First-principles data

Q: What does PBE0-D3(BJ)//ωB97X-D3(BJ) give for the gas-phase abstraction ScCp2Cl + SiH3 → ScCp2 + SiH3Cl (remark: the same calculation in ωB97M-V missed its lab check on activation energies; the saddle lies below the separated products)?
A: The activation enthalpy at 298 K relative to the separated reactants on the doublet surface is -33.7 kJ mol⁻¹.

Q: What does r²SCAN give for the nitrogen–titanium complex (N_{C}–Ti_{Si}) in 4H-SiC (lowest-energy structure taken separately for each charge) (remark: not checked against measurements)?
A: The transition level ε(+/0) measured from the VBM is 1.96 eV, the pressure coefficient of ε(+1/0) − EV is 10 meV/GPa and the pressure dependence of the (+1/0) level depth below EC, d(EC − ET)/dP is -7 meV/GPa.

Task: estimate the r2SCAN with HSE06 band edges result for gadolinium at the scandium position in ScAl₇N₈ (space group #8) (alloy with ordered site occupancies).
Answer: highest stable charge q 1 e and lower end of the stable charge-state range 0.00 e

Q: What does rev-vdW-DF2 give for the reaction NbCl5* + Si* → NbCl4* + SiCl* on Si-terminated NbSi2(10-12) precovered with 13.7 Si per nm² (1.53 nm² cell) (remark: this method missed its lab check on clean surfaces' barriers; the layer has a lower arrangement that the search missed; the clean surface was searched harder than the layer)?
A: The TS energy shift, covered minus clean surface, gas-referenced is 0.86 eV.

Task: estimate the optB88-vdW//rev-vdW-DF2 result for the reaction CH2NH* → CH2* + NH* on Al-terminated NiAl(100) (remark: the same calculation in rev-vdW-DF2 missed its lab check).
Answer: Ea from the adsorbed reactant 1.35 eV and apparent activation barrier, referenced to the gas-phase reactant -1.54 eV

Task: estimate the harmonic transition-state theory on RPBE//rev-vdW-DF2 result for the reaction Ti(CH3)Cl3* → Ti(CH3)Cl2* + Cl* on Al-terminated γ-TiAl(110) precovered with 8.8 Cl per nm² (in-plane cell area 1.37 nm²) (remark: the surface itself rearranges; the layer rearranges into a lower form than its reference; an adsorbed state may be short-lived; counts from the reactant's rearranged layer; the top may be too high, as its layer is in a higher form than the reactant's; the search may have missed a lower arrangement of the layer; may include a further rebuilding of the surface; the layer is metastable; only an estimate, as no saddle converged; may be too fast, as any rise to the separated fragments isn't counted; the reactant is unbound in this method, so this means little).
Answer: log10(kf/s⁻¹) at 200 °C -38.1, log10(kf/s⁻¹) at 300 °C -29.7 and log10(kf/s⁻¹) at 400 °C -23.8

Task: estimate the one-shot HSE06 on r2SCAN+rVV10 orbitals and geometries result for a substrate-free Hf₀.₅Zr₀.₅O₂ film 6 cation layers thick, cut parallel to the (001) plane of the monoclinic P21/c crystal (layer-ordered Hf/Zr, (2×1) surface cell, no adsorbates, 1 Zn on Hf sites with 1 O vacancy per 53 Å² cell, dopants in the first cation layer on the face with the lower pre-doping vacuum level) (remark: not checked against measurements).
Answer: solution energy, taking up wurtzite ZnO and giving off monoclinic HfO₂ -0.270 eV per Zn

Task: estimate the r2SCAN-D4/SMD//B3LYP-D4 result for Ge silicate Ge-O scission by HF with H₃O⁺ (aqueous, cluster model GeF₃-OSi(OH)₃) (1 M pre-complexed etchant, +3 explicit H2O, associative route) (remark: this method missed its lab check; no saddle was found, so a constrained structure stands in for it).
Answer: G_rel of the Ge–F bond-forming, H-transfer transition state TS1 (25 °C, zero at separated reactants) 28.2 kJ mol⁻¹

Q: What does r²SCAN give for antimony at the tantalum position in ferroelectric LiTaO₃ (remark: this charge state isn't settled)?
A: The r_min(Sb–O), charge state q = +2 is 1.93 Å and the displacement of Sb from the lattice site in charge state +2 is 0.17 Å.

Task: estimate the optB88-vdW on rev-vdW-DF2 geometries result for an ordered monolayer of the alkene C14H28 (Ge-H* + R-CH=CH2 → Ge-CH2CH2R*, R = dodecyl) on Ge(111) surface whose outermost atoms are each bonded to one terminal H (remark: this kind of calculation missed its lab check).
Answer: coverage Γ with the lowest energy per adsorbed molecule (3.61 or 4.81) 4.81 molecules/nm²

Q: What does r²SCAN give for lithium impurity atoms dissolved in Nb₂N (space group #162) (chemical-potential range limited by precipitation of the pure elements or by vacancies forming spontaneously, without other compounds as competing phases) (remark: this method missed its lab check)?
A: The equilibrium activation energy for diffusion by the Nb vacancy mechanism, relative to its most stable site (Nb-rich limit) is 5.78 eV and the equilibrium activation energy for diffusion by the Nb vacancy mechanism, relative to its most stable site (N-rich limit) is 4.20 eV.

Q: What does r2SCAN+rVV10 give for Al- and H-doped o-Hf₀.₅Zr₀.₅O₂ (Pca2₁), Al on 3.12% of cation sites and H on 1.56% of anion sites (σ = 0, Zr₁₆Hf₁₅AlO₆₃H SQS (one configuration), monodomain, direction 1 = longest axis, direction 3 = +P defined from the fluorite structure)?
A: The clamped-ion piezoelectric stress constant e33 is 0.62 C m⁻², the relaxed-ion minus clamped-ion piezoelectric constant e33 is -2.27 C m⁻² and the unrelaxed-ion elastic constant C33 is 434 GPa.

Q: What does rev-vdW-DF2 give for the reaction HfCp2(NH)* → HfCp(NH)* + (Cp)* on Hf/N-terminated HfN(100)?
A: The r(Hf···C) of the scissile bond in the transition structure is 3.03 Å, the imaginary frequency of the transition state (magnitude, rigid slab) is 86 1/cm, the net charge on the adsorbate at the saddle point (Bader partitioning) is -0.94 e and the ZPE difference between transition state and initial state is 0.04 eV.

Task: estimate the DD-PBE0 on HSE06 geometries result for iron at the aluminum position in wurtzite AlN (charge 0, spin 5/2, about C3v symmetry, nucleus: N with 3 Al at 1.88 to 1.89 Å and 1 Fe at 1.95 Å, 1.95 Å from the atom with the most spin, mean of 3 alike).
Answer: ¹⁴N isotropic hyperfine coupling constant 3.69 MHz, ¹⁴N anisotropic hyperfine constant b (A∥ = a + 2b) 0.88 MHz, quadrupolar coupling constant CQ for nitrogen-14 0.24 MHz and Voronoi spin population of the atom 0.172 electrons

Task: estimate the r2SCAN+rVV10 with HSE06 band edges result for iridium at the zinc position in zinc blende ZnTe (remark: spin-orbit coupling matters here, and is left out; less sure for a partly filled d or f shell).
Answer: transition level ε(+/0) measured from the VBM 0.45 eV, transition level ε(+/0) measured down from the CBM 1.87 eV, transition level ε(0/−) measured from the VBM 1.35 eV and transition level ε(0/−) measured down from the CBM 0.97 eV

Q: What does r2SCAN ΔSCF on r2SCAN+rVV10 geometries give for a C atom (bonded to H, O and 2 C) of intact adsorbed iPrOH on hydroxyl-terminated wurtzite ZnO(0001) with bridging OH at a surface density of 5.6 nm⁻² (adsorbed at an areal density of 0.92/nm²) (remark: the slab has an unscreened polarization field; the slab's own field lowers the top's lines by roughly 0.2 eV against the substrate's; at best metastable, as a reacted form is lower; a bond of the surface opens)?
A: The binding energy Eb of the carbon 1s level with respect to the vacuum level of the surface without adsorbates (calibrated to one measured line) is 290.09 eV.